Calculated properties

compound & symmetry & case & method & remark & result \\
\hline
ZrPdCl$_{6}$ & P$\bar{1}$, no. 2 & - & HSE06+D3 & - & calculated energy band gap 2.5 eV \\
CsCuMg2Te3 & Ama2 & - & hybrid DFT (HSE06) & - & calculated energy band gap 1.7 eV \\
ordered LiI$_{0.4}$Br$_{0.6}$ & Cmc2$_{1}$, no. 36 & - & r2SCAN+D4 & without LO-TO splitting & highest-frequency Γ mode without LO–TO splitting 367 cm-1 \\
Ca$_{3}$CoC$_{3}$N$_{3}$ & P6$_{3}$/m, no. 176 & temperature: 300 & DFT (r2SCAN) & - & phonon thermal conductivity κ$_{ph}$ in the direction where it is highest, from the Boltzmann equation with r2SCAN at 300 K 2.85 W/mK; smallest principal value of the lattice thermal conductivity tensor at 300 K from the Boltzmann transport equation with r²SCAN 1.49 W/mK; ratio of largest to smallest principal lattice thermal conductivity at 300 K from the phonon Boltzmann equation at the r²SCAN level 1.92; mean κ$_{lat}$ at 300 K with no phonon–isotope scattering (r2SCAN phonon BTE) 1.96 W/mK; wave-like tunneling fraction of the lattice thermal conductivity at 300 K calculated with r2SCAN 20 %; four-phonon contribution to the total scattering rate of heat-carrying phonons at 300 K (BTE, r2SCAN) 33 % \\